Simulation summary

At the r2SCAN on r2SCAN+rVV10 geometries level, reacted Si2H6 (split into H5NSi (with NH2 from the slab, with no bond to the surface) and SiH3 (on Si)) on NH₂/H-terminated Si(100)-(2×1) (one of each per dimer, all NH₂ on the same side of the dimer row) (surface concentration Γ = 0.85 nm⁻²) (remark: other products may be lower) shows a shift of the vacuum level by the adsorbate (relative to the adsorbate-free surface) of 0.32 eV.
At the r2SCAN on r2SCAN+rVV10 geometries level, the adsorbed product of the step N-GaMe2* + NH3 → N-GaMe(NH2)* + CH4 (earlier: GaMe3 binds at N-H and loses Me as CH4) on (NH₂ + H)/GaN(101̄0) (one Ga-NH₂ bond per top Ga, one N-H bond per top N) (surface concentration Γ = 1.01 nm⁻²) (remark: the product may have lower forms) shows a shift of the vacuum level by the adsorbate (relative to the adsorbate-free surface) of -0.07 eV.
According to r2SCAN on r2SCAN+rVV10 geometries, reacted atomic N (turned into NH (with H from the slab, on N)) on β-Si₃N₄(0001) surface with 6.0 NH₂ and 6.0 NH groups per nm² (surface concentration Γ = 0.67 nm⁻²) (remark: other products may be lower) has a shift of the vacuum level by the adsorbate (relative to the adsorbate-free surface) of 0.17 eV.
At the r2SCAN on r2SCAN+rVV10 geometries level, intact adsorbed CoCp(CO)2 on bare AlN(101̄0) surface (surface concentration Γ = 1.08 nm⁻²) shows a shift of the vacuum level by the adsorbate (relative to the adsorbate-free surface) of -0.62 eV.
At the r2SCAN on r2SCAN+rVV10 geometries level, intact adsorbed iPrOH on aminated m-HfO₂(001) (3.8 μ-NH₂ nm⁻², 3.8 μ-OH nm⁻²) (surface concentration Γ = 0.95 nm⁻²) (remark: the surface is metastable, as it has a lower form) shows a shift of the vacuum level by the adsorbate (relative to the adsorbate-free surface) of -0.59 eV.
According to r2SCAN on r2SCAN+rVV10 geometries, the adsorbed product of the step S-H* + ZnEt2 → S-ZnEt* + C2H6 on zinc-blende ZnS(110) with 1 H₂S per top Zn (⅓ dissociated into SH and H) (surface concentration Γ = 0.82 nm⁻²) (remark: the surface is metastable, as it has a lower form; the product may have lower forms) has a shift of the vacuum level by the adsorbate (relative to the adsorbate-free surface) of 0.38 eV.
At the r2SCAN on r2SCAN+rVV10 geometries level, the adsorbed product of the step H2S → SH* + H* (H2S dissociates at a bond to H) on clean rutile TiO₂(110) (surface concentration Γ = 0.87 nm⁻²) (remark: the product may have lower forms) shows a shift of the vacuum level by the adsorbate (relative to the adsorbate-free surface) of -0.12 eV.